Simulation summary

Task: estimate the r2SCAN+rVV10 result for tetragonal (P42/nmc) HfO2:Ba with Ba at a cation-site fraction of 3.12% and compensating V_O at an O-site fraction of 1.56% (Hf31BaO63 SQS supercell, one configuration, matched to the polar phase's (111) plane at +3% biaxial strain, own lowest-energy orientation) (remark: the tetragonal cell is distorted, and is tetragonal only on average).
Answer: effective coordination number around Ba 8.1, average bond length of Ba 2.651 Å, effective coordination number around Hf 6.4, average bond length of Hf 2.128 Å, effective coordination number around O 3.2 and average bond length of O 2.131 Å

Task: estimate the r2SCAN+rVV10 result for Ba-doped polar orthorhombic ZrO2 (Pca2₁) with Ba on 3.12% of cation sites and charge-compensating vacancies on 1.56% of O sites ((111)-oriented film at +3% biaxial strain, single Zr31BaO63 special quasirandom structure).
Answer: effective coordination number around Ba 7.0, average bond length of Ba 2.619 Å, effective coordination number around Zr 6.3, average bond length of Zr 2.148 Å, effective coordination number around O 3.2 and average bond length of O 2.150 Å